At the DFT-r2SCAN level, the F-43m AlSb host with zinc incorporated at 3.12% of the aluminum lattice positions (5.4×10²⁰ cm⁻³) (periodic doping, neutral charge state, lattice vectors held at pristine r2SCAN+rVV10 values, SOC off) (remark: not checked against measurements) shows a dopant scattering potential for holes (rms matrix element times cell volume, between states 0.51 Å⁻¹ apart and 0.21 eV from the band edge) of 62 eV Å³.
According to TASK on r2SCAN geometries, the F-43m InSb host with carbon incorporated at 3.12% of the antimony lattice positions (4.5×10²⁰ cm⁻³) (periodic doping, neutral charge state, lattice vectors held at pristine r2SCAN+rVV10 values, SOC off) (remark: not checked against measurements) has a dopant scattering potential for holes (rms matrix element times cell volume, between states 0.48 Å⁻¹ apart and 0.25 eV from the band edge) of 88 eV Å³.
At the TASK on r2SCAN geometries level, the F-43m CdTe host with copper incorporated at 6.25% of the cadmium lattice positions (9.0×10²⁰ cm⁻³) (periodic doping, neutral charge state, lattice vectors held at pristine r2SCAN+rVV10 values, SOC off) (remark: not checked against measurements) shows a dopant scattering potential for holes (rms matrix element times cell volume, between states 0.68 Å⁻¹ apart and 0.19 eV from the band edge) of 160 eV Å³.
At the HSE06 on r2SCAN geometries level, ZnTe:Cu (F-43m, [Cu] = 1.1×10²¹ cm⁻³, 6.25% of the Zn sublattice) (periodic doping, neutral charge state, lattice vectors held at pristine r2SCAN+rVV10 values, SOC off) (remark: not checked against measurements) shows a dopant scattering potential for holes (rms matrix element times cell volume, between states 0.73 Å⁻¹ apart and 0.23 eV from the band edge) of 110 eV Å³.
According to HSE06 on r2SCAN geometries, SiGe (F-43m) with Cd on 6.25% of the Si sites (1.5×10²¹ cm⁻³) (ordered alloy, periodic array of neutral dopants, at the undoped r2SCAN lattice, no spin-orbit coupling) (remark: not checked against measurements) has a dopant scattering potential for holes (rms matrix element times cell volume, between states 0.80 Å⁻¹ apart and 0.36 eV from the band edge) of 240 eV Å³.
According to LAK on r2SCAN geometries, GaP (F-43m) with Ge on 6.25% of the P sites (1.5×10²¹ cm⁻³) (periodic array of neutral dopants, at the undoped r2SCAN lattice, no spin-orbit coupling) (remark: not checked against measurements) has a dopant scattering potential for holes (rms matrix element times cell volume, between states 0.81 Å⁻¹ apart and 0.29 eV from the band edge) of 160 eV Å³.
At the HSE06 on r2SCAN geometries level, InAlP2 (P-4m2) with Cd on 12.5% of the In sites (1.4×10²¹ cm⁻³) (ordered alloy, periodic array of neutral dopants, at the undoped r2SCAN lattice, no spin-orbit coupling) (remark: not checked against measurements) shows a dopant scattering potential for holes (rms matrix element times cell volume, between states 0.78 Å⁻¹ apart and 0.21 eV from the band edge) of 81 eV Å³.